First-principles data

Q: What does DFT-r2SCAN give for orthorhombic Nb3VO8F4 in Pmm2?
A: The calculated smallest direct gap is 2.032 eV.

Q: What does BLYP give for cubic TlPtF3 in Pm-3m?
A: The formation energy is -1.34 eV per atom.

Task: estimate the PET-OMat-S (machine-learned potential) result for tetragonal Nb5MnIr4 in P4/mmm (remark: doubtful: the cell is unstable against strain in DFT).
Answer: shear modulus (Hill average) 58.26 GPa, Young's modulus (Hill average) 161.5 GPa, elastic constant C11 379.2 GPa, elastic constant C12 131.6 GPa, elastic constant C13 182.7 GPa and elastic constant C33 383.2 GPa

Q: What does DFT-PBEsol give for monoclinic CdHg3Mg4S2Se6 in Cm (uniaxial strain ∥ [010]: +1%) (remark: doubtful: the gap is so narrow that the bands may be inverted)?
A: The hole mass (harmonic mean over directions) is 0.146 m_e.

Task: estimate the DFT-PBEsol result for tetragonal TiNi4Sn3 in I4/mmm.
Answer: volume 14.8 Å³ per atom

Q: What does DFT (LDA) give for monoclinic HSbSe2 in C2/m?
A: The formation energy is -0.15 eV per atom.

Q: What does DFT-r2SCAN give for trigonal MoZrSeTe3 in P3m1 (+2.25% shear deformation between [11-20] and [0001])?
A: The density of states within about 0.4 eV of the Fermi level is 0.269 states/eV per atom.

Q: What does DFT-r2SCAN give for Gd2B3C2 in Cmmm (+1.5% uniaxial strain along [001])?
A: The density of states within about 0.2 eV of the Fermi level is 0.255 states/eV per atom, the spin polarisation near the Fermi level is 4.32 % and the largest spin moment on one atom is 6.845 μB.

Q: What does HISS give for cubic Sc2RhCu in Fm-3m?
A: The elastic constant C44 is 43.74 GPa, the Poisson's ratio (Hill average) is 0.344, the longitudinal speed of sound in a polycrystal is 5.293 km/s, the transverse speed of sound in a polycrystal is 2.579 km/s and the elastic Debye temperature is 336.3 K.

Task: estimate the DFT-PBEsol result for monoclinic Cd2Zn2Se3Te in C2.
Answer: volume 26.5 Å³ per atom

Q: What does WC give for tetragonal Co2PdSi2 in P4/mbm?
A: The density of states within about 0.2 eV of the Fermi level is 0.544 states/eV per atom.

Task: estimate the DFT-r2SCAN result for orthorhombic Ti2NbNi3Cu3Al3 in Imm2 (at 20 gigapascals).
Answer: calculated band gap 0.00 eV